Simulation summary

ZrCu$_2$Tl$_2$S$_4$ (#2), Se$_{S}$ (3-fold site), 1/12 substitution
functional: PBEsol
substitution energy: 0.3 eV

Sc$_4$Sr$_3$O$_9$ (#146), La$_{Sc}$ (site 2 of 4), 1/8 substitution
functional: SG4
remark: doubtful: it includes the strain energy of another functional's geometry
substitution energy: 0.8 eV

TaNi14Ga (P4/mmm), Mn substituting for Ni (site 1 of 5), 1 in 28
functional: r2SCAN+rVV10
remark: doubtful: it includes the strain energy of another functional's geometry
substitution energy: -1.1 eV

stannite Cu2HgSnSe4 (I-42m), Pd substituting for Cu, 1 in 8
functional: vdW-DF2
remark: doubtful: it includes the strain energy of another functional's geometry
substitution energy: 0.7 eV

GeBi$_4$Te$_7$ (#164), Ti$_{Ge}$, 1/4 substitution
functional: r2SCAN+rVV10
substitution energy: -1.0 eV

PtSn$_3$S$_7$Te (#160), Cr$_{Pt}$, 1/4 substitution
functional: SevenNet-0 (machine-learned potential)
substitution energy: -1.1 eV

TaLi$_7$O$_6$ (#146), S$_{O}$ (6-fold site), 1/24 substitution
functional: HSE06
substitution energy: 3.2 eV

Ti6Ir7Al16 (Fm-3m), Ta substituting for Ti, 1 in 6
functional: r2SCAN+SOC
substitution energy: 0.2 eV

Mg2Ni3O8 (C2/m), S substituting for O (next to 1 Mg and 2 Ni), 1 in 16
functional: r2SCAN+rVV10
remark: doubtful
substitution energy: 1.7 eV

rock-salt scandium monosulphide (#225), Mn$_{Sc}$, 1/16 substitution
functional: optB88-vdW
remark: doubtful: it includes the strain energy of another functional's geometry
substitution energy: 2.8 eV

V5BGe3 (P63/mcm), Ga substituting for B, 1 in 4
functional: r2SCAN+SOC
substitution energy: 2.0 eV

Al4AsSb3 (I-42m), Sn substituting for Al (site 1 of 2), 1 in 16
functional: HSE06
substitution energy: 1.5 eV

SrCuO2 (Cmcm), Ca substituting for Sr, 1 in 8
functional: r2SCAN+SOC
remark: doubtful: it includes the strain energy of another functional's geometry
substitution energy: -0.1 eV

Ru$_2$Ca$_2$O$_7$ (#141), Cl$_{O}$ (next to 4 Ca), 1/28 substitution
functional: r2SCAN
remark: doubtful
substitution energy: 0.7 eV

Pd$_2$ZrO$_6$ (#162), Ir$_{Pd}$, 1/6 substitution
functional: r2SCAN
remark: doubtful
substitution energy: -0.7 eV

metallic silver, W$_{Ag}$, 1/27 substitution
functional: PBEsol
remark: doubtful
substitution energy: 3.6 eV

ZrTiSi (P31m), Ge substituting for Si (next to 6 Ti and 3 Zr), 1 in 9
functional: PBEsol
substitution energy: 0.2 eV

zircon scandium orthovanadate, Ir$_{Sc}$, 1/6 substitution
functional: HSE06
remark: doubtful: it includes the strain energy of another functional's geometry
substitution energy: 10.0 eV

nickel cyanamide (#63), O$_{N}$, 1/16 substitution
functional: vdW-DF2
remark: doubtful: it includes the strain energy of another functional's geometry
substitution energy: -1.3 eV

TiSrSi$_2$O$_7$ (#63), Fe$_{Si}$, 1/8 substitution
functional: HSE06
substitution energy: 6.3 eV

NbTiCN (#109), Ta$_{Nb}$, 1/8 substitution
functional: PBEsol
substitution energy: -0.1 eV

Na5InS4 (P21/m), Zn substituting for In, 1 in 4
functional: PBEsol
substitution energy: 1.5 eV

BiSb$_3$S$_6$ (#11), Hg$_{Sb}$ (site 1 of 3), 1/12 substitution
functional: r2SCAN+rVV10
substitution energy: 1.1 eV

Nb3Ir (Pm-3n), Pb substituting for Ir, 1 in 8
functional: r2SCAN
substitution energy: 2.7 eV